{"formula": "tetragonal (P42/nmc) phase of ZrO2 doped with Ho on 18.8% of cation sites, with 4.69% of the O sites vacant for charge compensation", "case": "stress-free, Zr26Ho6O61 SQS supercell, one configuration", "xc": "LDA", "remark": "not checked against measurements; the tetragonal cell is distorted, and is tetragonal only on average; nearer to cubic than to tetragonal", "mean optical permittivity": 5.32}
{"formula": "amorphous InGaZnO4 (cooled at 3 K/ps)", "case": "O atom (bonded to 1 In, 1 Ga and 1 Zn at 1.88 to 2.05 Å), defect-free, quenched sample 6", "xc": "LAK on r2SCAN geometries", "remark": "such values missed their lab check; a learned potential made the glass", "quadrupole coupling C_Q of ¹⁷O [MHz]": 5.51}
{"formula": "baddeleyite-type HfO2", "case": "Ta–H defect pair (Ta_Hf–H_i), charge +1, spin 1/2, about C1 symmetry, nucleus: O with 1 Ta at 2.15 Å and 3 Hf at 2.16 to 2.25 Å, 2.15 Å from the atom with the most spin", "xc": "DD-PBE0 on HSE06 geometries", "remark": "this charge is never the stable one", "isotropic ¹⁷O hyperfine coupling a [MHz]": -1.14, "axial ¹⁷O hyperfine coupling b (A∥ = a + 2b) [MHz]": -3.23, "quadrupole coupling eQVzz/h of ¹⁷O [MHz]": 0.96, "net spin on the atom (in its Voronoi cell) [electrons]": 0.029}
{"formula": "gaseous SiCl4", "case": "name: silicon tetrachloride", "xc": "G0W0@ωB97X-D3(BJ)//ωB97X-D3(BJ)", "binding energy of occupied level 1 (counted from the highest, with levels of like energy grouped) [eV]": 12.2, "binding energy of occupied level 2 (counted from the highest, with levels of like energy grouped) [eV]": 13.0, "binding energy of occupied level 3 (counted from the highest, with levels of like energy grouped) [eV]": 13.4, "binding energy of occupied level 4 (counted from the highest, with levels of like energy grouped) [eV]": 15.4, "binding energy of occupied level 5 (counted from the highest, with levels of like energy grouped) [eV]": 18.3}
{"formula": "HI adsorbed on Mo(321) with an I precoverage of 5.4 nm⁻²", "case": "surface cell area 1.11 nm²", "xc": "r2SCAN+rVV10//rev-vdW-DF2", "remark": "the same calculation in rev-vdW-DF2 missed its lab check on clean surfaces", "adsorption energy (negative if bound) [eV]": -0.30}
{"formula": "single Au adatom on hydroxylated α-Al2O3(0001), with 15.3 bridging OH per nm²", "xc": "rev-vdW-DF2", "remark": "the same calculation in r2SCAN+rVV10 missed its lab check on barriers", "hopping diffusion barrier in the easiest direction [eV]": 0.399, "hopping diffusion barrier in the second easiest direction [eV]": 0.515}
{"formula": "gas-phase reaction NiI2 → NiI + I", "xc": "a collision-limit estimate on CCSD(T)//PBE0-D3(BJ) with Lindemann falloff", "remark": "not checked against measurements; the program warned about an electronic state; spin-orbit coupling is treated only roughly", "log10 of an upper bound on the rate constant in s⁻¹ (300 °C, in 100 Pa of N2)": -11.0}
{"formula": "amorphous In-Ga oxide (In:Ga = 3:1)", "case": "O atom (bonded to 2 In and 2 Ga; 2.92 Å from the defect) at an O vacancy (charge 0; the missing O was bonded to 3 In; nearest metals In at 1.6 Å, In at 2.2 Å, In at 2.6 Å, In at 2.8 Å and Ga at 3.0 Å)", "xc": "r²SCAN", "remark": "not checked against measurements; a learned potential made the glass; with the core hole its sign may differ", "initial-state O 1s binding-energy shift (relative to its element's mean in the defect-free film) [eV]": 0.58, "initial-state O 1s binding-energy shift (relative to the same atom without the defect) [eV]": 0.05}
{"formula": "orthorhombic Sb2Se3", "sg": "Pnma", "case": "Ta at an interstitial site", "xc": "HSE", "remark": "a lower state may be missing; the guest may have taken a host atom's site; spin-orbit coupling matters here, and is left out; less sure for a partly filled d or f shell; an unsure finite-size correction; this method missed its lab check", "transition level above valence band (+5/+2) [eV]": 0.76, "transition level below conduction band (+5/+2) [eV]": 0.68}
{"formula": "clean monoclinic ZrO2(-111) surface", "case": "intact adsorbed SiH2(NHtBu)2, adsorbed at an areal density of 0.75/nm²", "xc": "r2SCAN on r2SCAN+rVV10 geometries", "shift of the vacuum level by the adsorbate (relative to the adsorbate-free surface) [eV]": -0.63}
{"formula": "fluorinated wurtzite ZnO(10-10) (F coverage 11.9 nm⁻²)", "case": "O atom (bonded to C, and to 2 Zn of the surface) of intact adsorbed acetic acid, adsorbed at an areal density of 0.75/nm²", "xc": "r2SCAN ΔSCF on r2SCAN+rVV10 geometries", "remark": "its lab check passed, but had no case like this; the surface is metastable, as it has a lower form", "core-level O 1s binding energy (from the vacuum level of the adsorbate-free surface, calibrated to one measured line) [eV]": 538.77, "core-level O 1s binding-energy shift (relative to the substrate's own line) [eV]": 1.60, "initial-state part of the O 1s shift (relative to the substrate's own line) [eV]": 0.30, "final-state (screening) part of the O 1s shift (relative to the substrate's own line) [eV]": 1.30}
{"formula": "SiCl2SiCl3* decomposition to SiCl3* and SiCl2* over the Si-terminated (210) facet of HfSi (lattice parameters ordered b < c < a)", "xc": "harmonic transition-state theory on RPBE//rev-vdW-DF2", "remark": "the saddle is mainly another motion than the bond's breaking; further bonds break past the saddle", "log10 of the forward rate constant in s⁻¹ (200 °C)": 3.0, "log10 of the forward rate constant in s⁻¹ (300 °C)": 4.8, "log10 of the forward rate constant in s⁻¹ (400 °C)": 6.2, "log10 of the backward rate constant in s⁻¹ (300 °C, per site at unit coverages)": 0.4}
{"formula": "Ga7AlAs8", "sg": "F-43m", "case": "Ag-for-Al substitution, ordered alloy", "xc": "r²SCAN", "distance from the Ag atom to its nearest neighbour, As (charge -1) [Å]": 2.51, "displacement of the Ag atom from the lattice site (charge -1) [Å]": 0.05, "distance from the Ag atom to its nearest neighbour, As (charge -2) [Å]": 2.49, "displacement of the Ag atom from the lattice site (charge -2) [Å]": 0.02}
{"formula": "interfacial Ru in the Cu(111)/TaN(111) coincidence cell (rocksalt TaN terminated by Ta)", "case": "1 solute per 0.72 nm², 13:9 surface unit cell match, twist angle 13.9°, TaN strain -2.3% and -2.3%", "xc": "GGA-PBEsol", "remark": "the same calculation in r2SCAN missed its lab check; an idealized interface, with no sites tried inside the TaN; the partner has distorted; the conductor would break within itself first", "Rice-Wang change in the work of separation per solute atom (negative if embrittling) (solute on the Cu fracture surface) [eV]": 0.88}
{"formula": "gallium zinc oxide (amorphous, 2 Ga per 1 Zn)", "case": "O atom (bonded to 2 Ga and 1 Zn; 2.35 Å from the defect) at an O vacancy holding two H (charge +2; as one H on metal and a hydroxyl; the missing O was bonded to 2 Ga and 1 Zn; nearest metals Zn at 1.7 Å, Ga at 1.8 Å, Ga at 3.1 Å, Ga at 3.3 Å and Ga at 3.3 Å)", "xc": "LAK on r2SCAN geometries", "remark": "such values missed their lab check; a learned potential made the glass; includes a lasting rearrangement of the glass", "quadrupole coupling C_Q of ¹⁷O [MHz]": -3.67}
{"formula": "MgO", "case": "Zn-for-Mg substitution, charge +1, spin 1/2, about D2h symmetry, nucleus: O with 1 Zn at 2.02 Å and 5 Mg at 2.13 to 2.23 Å, with the most spin, mean of 2 alike", "xc": "HSE", "isotropic ¹⁷O hyperfine coupling a [MHz]": -26.0, "axial ¹⁷O hyperfine coupling b (A∥ = a + 2b) [MHz]": -38.7, "quadrupole coupling eQVzz/h of ¹⁷O [MHz]": -6.51, "field-gradient asymmetry η": 0.01, "net spin on the atom (in its Voronoi cell) [electrons]": 0.238, "net s spin on the atom (in its PAW sphere) [electrons]": 0.005}
{"formula": "Ga2O3 in the amorphous state", "case": "O atom (bonded to 3 Ga; 2.76 Å from the defect) at an O vacancy (charge +2; the missing O was bonded to 3 Ga; nearest metals Ga at 1.7 Å, Ga at 2.0 Å, Ga at 2.8 Å, Ga at 3.3 Å and Ga at 3.3 Å)", "xc": "r²SCAN", "remark": "not checked against measurements; a learned potential made the glass; includes a lasting rearrangement of the glass; without the cell's charged background, about 0.2 eV higher per unit of positive charge; with the core hole its sign may differ", "initial-state O 1s binding-energy shift (relative to its element's mean in the defect-free film) [eV]": -0.52, "initial-state O 1s binding-energy shift (relative to the same atom without the defect) [eV]": 0.23}
{"formula": "clean Ru(0001)", "case": "band of the antisymmetric deformation of CH3 bonded to N (the lower in wavenumber of 2 such; 2 modes per cell) at the reacting site before the step SiMe3* → SiMe2* + Me* (earlier: SiMe3(NMe2) dissociates at its bond to NMe2), cell area 1.0 nm²", "xc": "GGA-PBEsol", "remark": "not checked against measurements", "infrared intensity (per cell, field normal to the surface) [km/mol]": 0.0}
{"formula": "dissociation of adsorbed RhCl2 into adsorbed RhCl and Cl on Al/Rh-terminated RhAl(110) with 4.9 preadsorbed I atoms per nm²", "case": "surface cell area 1.01 nm²", "xc": "rev-vdW-DF2", "remark": "this method missed its lab check on clean surfaces' barriers; the saddle has no imaginary mode on a rigid slab", "activation barrier from the adsorbed reactant [eV]": 0.26, "reverse activation barrier from the separately adsorbed products [eV]": 0.71, "energy of the transition state less that on the clean surface, both relative to the gas [eV]": 0.87}
{"formula": "polar orthorhombic (Pca21) HfO2 with Lu on 6.25% of the cation sites and compensating vacancies on 1.56% of the O sites", "case": "film orientation (001), biaxial strain 0%, one Hf30Lu2O63 SQS, switching path: uniform, polar ↔ spacer layer swap", "xc": "HSE06 on r2SCAN+rVV10 geometries", "calculated band gap (at the transition state) [eV]": 5.53}
{"formula": "low quartz (SiO2)", "case": "S–Zr defect pair (S_O–Zr_Si), charge +3, spin 1/2, about C1 symmetry, nucleus: O with 1 S at 1.58 Å and 1 Si at 1.74 Å, 1.58 Å from the atom with the most spin", "xc": "r2SCAN on HSE06 geometries", "remark": "in a test radical the isotropic part was over 25% off the all-electron value", "isotropic ¹⁷O hyperfine coupling a [MHz]": -30.2, "axial ¹⁷O hyperfine coupling b (A∥ = a + 2b) [MHz]": -30.5}
{"formula": "amorphous In-Ga-Zn-O (In:Ga:Zn = 1:4:1)", "case": "O atom (bonded to 3 Ga at 1.82 to 2.08 Å), undefected host, quenched structure no. 3", "xc": "LAK on r2SCAN geometries", "remark": "such values missed their lab check; a learned potential made the glass", "quadrupole coupling C_Q of ¹⁷O [MHz]": 5.85}
{"formula": "adsorbate-free AlN(11-20)", "case": "reaction Si2H6(g) → SiH3* + SiH3* (dissociative adsorption; SiH3 goes to the N atom and SiH3 to the Al atom) at two bonded surface atoms (bare Al and bare N), 1.07 nm² supercell", "xc": "r2SCAN+rVV10", "length of the new Si-N bond in the product [Å]": 1.71, "length of the new Si-Al bond in the product [Å]": 2.53}
{"formula": "GaN", "case": "In–Li defect pair (In_Ga–Li_Ga), charge -1, spin 1/2, about Cs symmetry, nucleus: N with 2 Ga at 1.88 Å, 1 Li at 1.95 Å and 1 In at 2.08 Å, 3.24 Å from the atom with the most spin", "xc": "HSE", "isotropic ¹⁴N hyperfine coupling a [MHz]": 4.94, "axial ¹⁴N hyperfine coupling b (A∥ = a + 2b) [MHz]": 2.40, "quadrupole coupling eQVzz/h of ¹⁴N [MHz]": -1.74, "field-gradient asymmetry η": 0.24, "net spin on the atom (in its Voronoi cell) [electrons]": 0.045, "net s spin on the atom (in its PAW sphere) [electrons]": 0.002}
{"formula": "substitutional nitrogen (N_O) near the interface in an amorphous HfO2-on-InGaZn4O7 stack, both layers amorphous", "case": "a-InGaZn4O7 side, 0.2 Å from interface 2, local coordination 2 Hf + 1 Zn", "xc": "TASK", "remark": "one site in one model; the same calculation in HSE06 missed its lab check", "effective correlation energy U (charge +1) [eV]": 0.20, "effective correlation energy U (charge 0) [eV]": 0.34}
{"formula": "Ge", "case": "In–S defect pair (In_Ge–S_Ge), at the measured lattice, charge 0, spin 1/2, about C3v symmetry, nucleus: S with 3 Ge at 2.47 to 2.48 Å and 1 In at 2.65 Å, part of the defect, 2.47 Å from the atom with the most spin", "xc": "DD-PBE0 on HSE06 geometries", "remark": "the cell is far too small for this state; sensitive to the k-mesh", "quadrupole coupling eQVzz/h of ³³S [MHz]": 11.7, "net spin on the atom (in its Voronoi cell) [electrons]": 0.050}
{"formula": "Si-Ge bond oxidation by H2O2 + HCl in water (SiGe, cluster model Si(OH)3-GeH3)", "case": "3 more explicit waters, c(etchant) = 1 mol/L, etchant preassembled, oxidation in multiple steps", "xc": "ωB97M-V/SMD//B3LYP-D4", "remark": "this method missed its lab check; ωB97M-V's barriers for Ge and SiGe are far above those from measured etch rates", "Gibbs energy barrier at 25 °C (largest rise from the reactants or any minimum reached first) [kJ/mol]": 94.3, "log10 of the Eyring rate per bond in s⁻¹ (25 °C, 1 mol/L of preassociated etchant)": -3.7}
{"formula": "h-BN", "sg": "P63/mmc", "case": "Si on B's site next to a vacancy of N, at the measured lattice, charge -1, spin 1/2, about C2 symmetry, nucleus: B with 3 N at 1.42 to 1.44 Å, 2.68 Å from the atom with the most spin, mean of 2 alike", "xc": "HSE", "quadrupole coupling eQVzz/h of ¹¹B [MHz]": 3.74, "field-gradient asymmetry η": 0.15, "net spin on the atom (in its Voronoi cell) [electrons]": 0.015, "net s spin on the atom (in its PAW sphere) [electrons]": 0.001, "net p spin on the atom (in its PAW sphere) [electrons]": 0.009}
{"formula": "amorphous In-Ga-Zn oxide (In:Ga:Zn = 2:1:3)", "case": "O atom (neighbours Zn at 2.00 Å (which has 4 O), In at 2.12 Å (5 O), In at 2.20 Å (4 O), Zn at 2.27 Å (5 O); 2.88 Å from the defect) at an O vacancy (charge 0; the missing O was bonded to 3 In and 1 Zn; nearest metals Zn at 1.9 Å, In at 1.9 Å, In at 2.1 Å, In at 2.3 Å and Ga at 3.3 Å)", "xc": "LAK on r2SCAN geometries", "remark": "such values missed their lab check; a learned potential made the glass; the sign means little, as η is near 1", "quadrupole coupling C_Q of ¹⁷O [MHz]": -2.94, "field-gradient asymmetry η": 0.83}
{"formula": "NbAl3", "sg": "I4/mmm", "case": "vacancy-mediated Zr diffusion, Al sublattice, paired with V_Al, rich limits at the elemental references or the onset of spontaneous vacancy formation, other compounds not considered", "xc": "PBEsol on r2SCAN geometries", "remark": "the same calculation in r2SCAN missed its lab check; diffusion in real samples may be far faster", "activation energy of diffusion with equilibrium vacancies (Nb-rich) [eV]": 2.90, "activation energy of diffusion with equilibrium vacancies (Al-rich) [eV]": 3.47}
{"formula": "loss of one F atom from adsorbed CF3 to the Pt(111) surface, leaving CF2* and F*", "xc": "optB88-vdW//rev-vdW-DF2", "remark": "not checked against measurements", "reaction energy (each species adsorbed separately) [eV]": 0.67}
{"formula": "WC", "sg": "P-6m2", "case": "interstitial He diffusion, highest-lying saddle configuration for diffusion in 3D, helium neighboured by 1 C and 2 W, host carbon dislodged from lattice sites", "xc": "r²SCAN", "vibrational energy ħω of He in the fixed host (lower of two modes across the path) [meV]": 93, "vibrational energy ħω of He in the fixed host (higher of two modes across the path) [meV]": 142}